compound, symmetry, system, method, remark, result
α-cristobalite SiO2(101) terminated by 4.9 non-geminal single silanol groups per nm², -, "reaction O-Cu(dmap)* + H2O → O-Cu(OH)* + Hdmap (co-reactant's ligand exchange; following O-H* + Cu(dmap)2 → O-Cu(dmap)* + Hdmap; the grafted Cu is bonded to one O and one OH of the surface; dmap = 1-dimethylamino-2-propoxo), 1.63 nm² cell", transition-state theory on HSE06-D3(BJ)//r²SCAN+rVV10 with a CCSD(T) cluster correction, r2SCAN+rVV10 missed its lab check on barriers; the products lie above the transition state; the reference surface relaxed to a lower form, log10 of the gas-surface reaction rate in s⁻¹ per free site at a reactant gas pressure of 1 Torr and 100 °C -2.5; log10 of the gas-surface reaction rate in s⁻¹ per free site at a reactant gas pressure of 1 Torr and 200 °C -1.6; log10 of the gas-surface reaction rate in s⁻¹ per free site at a reactant gas pressure of 1 Torr and 300 °C -1.0; log10 of the gas-surface reaction rate in s⁻¹ per free site at a reactant gas pressure of 1 Torr and 400 °C -0.5; log10(k/s⁻¹) from the adsorbed state at 100 °C 0.0; log10(k/s⁻¹) from the adsorbed state at 200 °C 2.7
(2×1) Si0.5Ge0.5(100) with one hydrogen atom chemisorbed on each atom of the surface dimers, -, "etch step (*Ge)(*Si)SiH2 → the surface without it + SiH2(g) (SiH2 leaving; once the site has reacted with 1 H2), at the Si that starts bonded to H at 1.49, H at 1.49, Si at 2.35 and Ge at 2.39 Å, whose 2.39 Å bond breaks, whose 2.35 Å bond breaks, 1.22 nm² cell", rev-vdW-DF2//r²SCAN+rVV10, r2SCAN+rVV10 missed its lab check on desorption; one random arrangement of the alloy, reaction energy to separated products 4.24 eV
"metal-insulator-metal stack (amorphous Al2O3, TiN(001) electrodes)", -, Ti atom (bonded to 1 O at 1.97 Å and 5 N at 2.05 to 2.21 Å; bonded to the added O; in the electrode's outer plane) at interstitial O (1.9 Å into the amorphous Al2O3 from the electrode's outer plane) in a stack, LAK ΔSCF on r²SCAN geometries, "atoms' shifts narrowly missed their lab check; one small model of the interface; the stack has a lower, rebuilt form; includes a wider rearrangement of the stack", Ti 2p CLS vs. the same atom with the defect absent 0.31 eV
cubic copper (Cu), "Fm-3m, #225", "random distribution of W on the Cu sublattice, 12.0 per 100 lattice sites", DFT-PBEsol, -, d_min(W–W) 2.42 Å; shortest W–Cu distance 2.51 Å; d_min(Cu–Cu) 2.41 Å
reaction Rh(EtCp)(CO)2* → Rh(cyclo[C(CHCH3)CHCHCHCH])(CO)2* + H* on Rh(111) precovered with 5.7 NH per nm², -, 1.57 nm² cell, harmonic transition-state theory on r²SCAN+rVV10//rev-vdW-DF2, "the same calculation in rev-vdW-DF2 missed its lab check on clean surfaces' barriers; the slab's lower magnetic state isn't used; may be too fast, as any rise to the separated fragments isn't counted", "log10(k1/s⁻¹), forward step, T = 200 °C 6.6; log10(k1/s⁻¹), forward step, T = 300 °C 7.6; log10(k1/s⁻¹), forward step, T = 400 °C 8.4; log10(reaction probability per collision from the gas) at 300 °C, site blocking by the layer ignored 0.0"
bare monoclinic HfO2(001) substrate, -, "ordered monolayer of the phosphonic acid C6H6F9O3P (R-PO(OH)2 → RPO3H* + H*, R = 1H,1H,2H,2H-perfluorohexyl, H* on a surface anion), 2.53 molecules per nm², 2 per cell", r²SCAN+rVV10 on rev-vdW-DF2 geometries, "this kind of calculation missed its lab check; such changes were mostly too negative; the surface may rebuild to a lower form; protons moved, so the layer isn't quite the equation's product; includes a rearrangement of the surface", "surface-dipole contribution to the work function change on coating (vacuum-level step, no band bending) -1.09 eV"
transition state of the gas-phase ligand exchange Sc(MeCp)3 + AlCl3 → Sc(MeCp)2Cl + Al(MeCp)Cl2, -, "singlet path, step 1 of 2", ωB97X-D3(BJ), -, Al–C distance (bond formed in the reaction) 2.06 Å; Mayer bond order of the Al–C bond formed in the reaction 0.79
aqueous cleavage of the Si-O bond of Si(OH)3-OB(OH)3⁻ (a cluster model of borosilicate glass) by F⁻ with NH4⁺, -, "3 further explicit waters, etchant at 1 mol/L, its parts already together, associative path", r²SCAN-D4/SMD//B3LYP-D4, this method missed its lab check; the change with temperature is unreliable, "log₁₀(k_TST/s⁻¹) per bond (80 °C, [preassociated etchant] = 1 M) 5.3"
amorphous 10:1:1 indium-gallium-zinc oxide, -, "O atom (neighbours Ga at 1.90 Å (which has 4 O), In at 2.15 Å (5 O), In at 2.17 Å (5 O)), defect-free, quenched sample 7, 1 eV broadening, energy scale calibrated to ZnO's measured peak", r²SCAN with half a core hole, such values missed their lab check; a learned potential made the glass, "leading-edge position of the O K-edge XAS at σ_abs = 0.25 Mb 531.42 eV; center of gravity of the O K-edge absorption from 528 to 548 eV 538.45 eV; O K-edge XANES peak energy (peak 1 of 3) 533.2 eV; energy of the 2nd of 3 peaks in the O K-edge XANES 537.3 eV; E_peak (O K-edge absorption, peak 3 of 3) 545.9 eV"
gaseous SeCl4, -, name: selenium tetrachloride, G0W0@ωB97X-D3(BJ)//ωB97X-D3(BJ), -, "electron binding energy of occupied level 1, numbered downward from the highest with degenerate levels taken together 10.5 eV; electron binding energy of occupied level 2, numbered downward from the highest with degenerate levels taken together 11.2 eV; electron binding energy of occupied level 3, numbered downward from the highest with degenerate levels taken together 11.4 eV; electron binding energy of occupied level 4, numbered downward from the highest with degenerate levels taken together 12.9 eV; electron binding energy of occupied level 5, numbered downward from the highest with degenerate levels taken together 13.4 eV; electron binding energy of occupied level 6, numbered downward from the highest with degenerate levels taken together 13.7 eV"
low-density amorphous InGaZnO4 (5.24 g/cm³), -, "O atom (bonded to 2 In, 1 Ga and 1 Zn; 3.05 Å from the defect) at an O vacancy with one H 2.1 Å away (charge -1; as H on metal; the missing O was bonded to 2 Ga and 1 Zn; the metals nearest to the vacant site are Ga at 1.4 Å, Ga at 1.4 Å, Zn at 1.9 Å, Ga at 3.8 Å and In at 3.8 Å)", HSE06 on r²SCAN geometries, "such values missed their lab check; a learned potential made the glass; metals trap two of the electrons, and in HSE06 such forms are almost never as stable as charge +1", ¹⁷O QCC (C_Q) -2.77 MHz
MoF6 adsorbed on the bare (110) facet of Ta, -, "coverage 0.81 per nm², intact", vdW-DF2, "partly dissociated, with a bond stretched by over 18%; at best metastable, as a reacted form is lower in r2SCAN+rVV10", minimum F-Ta distance between adsorbate F and surface Ta 2.10 Å
(110)-oriented aluminum with 8.9 × 10¹⁴ oxygen atoms/cm² added to its bare surface, -, "recoil ejection of Al from the surface, kick along the outward normal to the Al atom, which has 2 Al-Al and 4 Al-O bonds to the surface and lies 0.49 Å below the highest atom, 0.90 nm² cell at 0 K", DFT-r2SCAN, -, mean aluminum-aluminum bond length to the surface before the kick 2.66 Å; mean Al-O bond length between it and the substrate before the kick 1.79 Å; net atomic charge from Bader analysis of the Al atom about to be kicked 2.47 e; average QTAIM charge of the Al atoms directly bonded to it before the impulse 2.45 e; average QTAIM charge of the O atoms directly bonded to it before the impulse -1.68 e
sixfold-coordinated site on GaF3(01-12), -, "reaction Ga(hfac)2* + F* + Hhfac(g) → Ga(hfac)3* + HF(g) at a top Ga atom (originally bonded to 6 F), 2.01 nm² cell", HSE06-D3(BJ)//r²SCAN+rVV10, not checked against measurements; a state may be metastable, reaction energy for uptake of the ligand 1.08 eV
hexagonal beryllium oxide (BeO), "P6_3mc, #186", "mode I cleavage on (10-10), wurtzite structure", DFT-r2SCAN, this method missed its lab check; leaves out plastic flow and lattice trapping, "ideally brittle (Griffith) mode I toughness, minimised over crack front orientation 1.08 MPa m^0.5; mode I critical stress intensity factor from the Griffith criterion, maximized over crack-front directions 1.09 MPa m^0.5"
hydroxylated monoclinic ZrO2(-111) surface (4.5 bridging OH/nm²), -, "Br atom (in Br3Zr; bonded to Zr, and to Zr of the surface) of the adsorbed product of the step O-H* + ZrBr4 → O-ZrBr3* + HBr, coverage 0.75 per nm²", PBEsol ΔSCF on r²SCAN+rVV10 geometries, "its lab check passed, but had no case like this; the product may have lower forms", BE(Br 3d5/2) relative to E_vac of the surface prior to adsorption (single-line experimental calibration) 73.17 eV
Zn4 adsorbed on single-layer 1T-PtSe2, -, "lowest form found, unreacted with the surface", HSE06+D3(BJ)//r²SCAN+rVV10, the same calculation in r2SCAN+rVV10 missed its lab check; the flat form isn't level, cluster binding energy per atom vs. separated adatoms on the surface (positive = bound) 0.26 eV; cluster binding energy per atom with respect to atoms in vacuum (> 0 if bound) 0.59 eV; binding energy relative to separate adsorbed clusters of 2 and 2 atoms (positive if bound) 0.54 eV
β-Si3N4, P63/m, "Ti on Si's site next to a vacancy of N, on the N site with 3 Si neighbours at a mean 1.73 Å, net spin 0 μB at charge +1 and 1 μB at charge 0", HISS, -, mass-weighted structural difference ΔQ = (Σ mi ΔR_i²)^½ between charge states +1 and 0 1.33 amu^½ Å; maximum ionic displacement between the +1 and 0 charge states 0.16 Å
4H-silicon carbide, -, "B_Si-Sc_Si, 4H polytype, charge 0, on the Si site with 4 C at 1.88 to 1.89 Å, atom: Sc with 5 C at 2.11 to 2.90 Å, part of the defect", r²SCAN ΔSCF, "such values missed their lab check, which had only other elements", ΔEB(Sc 2p) relative to Sc_Si (q = -1) 1.36 eV; Sc 2p initial-state CLS vs. Sc_Si (q = -1) 1.51 eV; final-state screening term in ΔEB(Sc 2p) relative to Sc_Si(q = -1) -0.15 eV
ZB gallium arsenide, -, "Be_Ga-S_As, charge 0, C3v symmetry", HSE06 at r²SCAN's lattice, -, defect bond length d_Be-S from a single-k-point calculation in the 64-site supercell 2.288 Å
individual Ta atom on a free-standing 1H-MoTe2 monolayer in which O occupies one Te site of the upper Te plane, -, -, HSE06+rVV10 on r²SCAN+rVV10 geometries, the same calculation in r2SCAN+rVV10 missed its lab check, depth of the deepest binding site below the free-atom energy (positive if bound) 7.71 eV; lowest-energy-site energy with respect to an adatom on the pristine monolayer -5.30 eV
amorphous 1:1:2 indium-gallium-zinc oxide, -, "Zn atom (bonded to 4 O; 3.90 Å from the defect) at an O vacancy with one H 3.1 Å away (charge -1; as H on metal; the missing O was bonded to 1 In, 1 Ga and 2 Zn; the metals nearest to the vacant site are In at 1.7 Å, In at 2.1 Å, Zn at 2.2 Å, Ga at 2.7 Å and Zn at 3.2 Å)", HSE06 on r²SCAN geometries, "such values missed their lab check; a learned potential made the glass; metals trap two of the electrons, and in HSE06 such forms are almost never as stable as charge +1; includes a lasting rearrangement of the glass", ⁶⁷Zn quadrupole coupling C_Q (eQV_zz/h) 15.1 MHz
alpha-alumina, "R-3c, #167", "Pt_Al, charge -3, Pt relaxed off the site, no free-carrier scattering, 1e20 defects/cm³, averaged over directions", r²SCAN + T-matrix and Boltzmann transport, this method missed its lab check on dopants that give free carriers; the defect's scattering is probably a little low; may not be converged in the phonon mesh, "lattice thermal conductivity suppression (1 − κL/κL,0) at 300 K 49 %; extra thermal resistivity at T = 300 K 25 m K/kW"
amorphous Ga-Zn-O with Ga:Zn = 5:1, -, "O atom (bonded to 3 Ga; 3.65 Å from the defect) at interstitial H (charge -1; as a hydroxyl; nearest metals Ga at 2.2 Å, Zn at 2.5 Å, Ga at 2.5 Å, Ga at 2.7 Å and Ga at 3.1 Å)", HSE06 on r²SCAN geometries, such values missed their lab check; a learned potential made the glass; metals trap two of the electrons; includes a lasting rearrangement of the glass, ¹⁷O QCC (C_Q) 3.84 MHz
pristine bixbyite-type Y2O3(111), -, "O atom (in C5H7O2; bonded to C, and to Y of the surface) of reacted acetylacetone (enol) (split into C5H7O2 (on Y) and H (on O)), coverage 0.52 per nm²", HSE06 ΔSCF on r²SCAN+rVV10 geometries, not checked against measurements; other products may be lower, O 1s binding energy minus that of O bonded to C in gaseous acetylacetone -0.62 eV
"reconstructed hydroxylated tetragonal SrTiO3(001), SrO-terminated, with OH bridging two Sr and lattice OH, after adsorbing 6.6 HF per nm²", -, "reaction HF(g) → HF(surface, split or whole), 1.21 nm² cell", rev-vdW-DF2//r²SCAN+rVV10, "not checked against measurements; a rebuilt layer, which a real surface needn't reach", "coverage-averaged reaction energy, 0 → this coverage -1.49 eV; average reaction energy from 5.0 per nm² to this coverage -1.33 eV"
uncovered (0001) face of ruthenium, -, "band of the bend of CH bonded to two C and Ru (mixed with the bend of CH bonded to two C and two Ru; the 2nd highest in wavenumber of 6 such; one mode per cell) at the reacting site before the step C5H5* → C5H4* + H* (earlier: Cp is adsorbed alone), 1.0 nm² cell", DFT-PBEsol, not checked against measurements, out-of-plane IR intensity per cell 0.0 km/mol
alpha-TeO2, P41212, Y on Te's site, r²SCAN with HSE06 band edges, less sure for a partly filled d or f shell; the host's gap may be too narrow; the carriers probably lie mostly on the host's atoms; this method missed its lab check, (2+/+) charge transition level above the VBM 0.81 eV; (2+/+) charge transition level below the CBM 3.36 eV; (+/-) charge transition level above the VBM 0.99 eV; (+/-) charge transition level below the CBM 3.17 eV
single I_Sc defect 4.8 Å beneath the Sc-terminated ScSi(010) surface, -, axes c < a < b, r²SCAN+rVV10 on rescaled rev-vdW-DF2 geometries, "the same calculation in rev-vdW-DF2 missed its lab check on pure metals; run without spin, though it may be magnetic; metastable, as a structure with a displaced host atom lies lower", "I-for-Sc substitutional energy with μ(I) = E(HI, gas) − ½E(H2, gas) and μ(Sc) = E(solid Sc) per atom 4.26 eV"
"Ca-Ti codoped zincblende Al0.67Sc0.33N with 2.08% and 2.08% of the cations replaced, respectively", -, "stress-free, one quasi-random Al30Sc16TiCaN48 cell", HSE06 on r²SCAN+rVV10 geometries, this method missed its lab check, calculated band gap Eg (counting any defect levels) 3.5 eV
[AuBr(H2O)] in water, -, "linear, singlet", B3LYP-D4/C-PCM with no outer waters, -, O–H bond length for the most positively charged H 0.974 Å; zero-point vibrational energy (ZPVE) 67.0 kJ/mol; CN_Au 2
rock-salt magnesium oxide, -, "Cr_Mg, charge +2, spin 1, about C2h symmetry, nucleus: Cr with 6 O at 1.92 to 1.99 Å, part of the defect and with the most spin", r²SCAN on HSE06 geometries, not checked against measurements, nuclear quadrupole coupling e²qQ/h of ⁵³Cr 29.7 MHz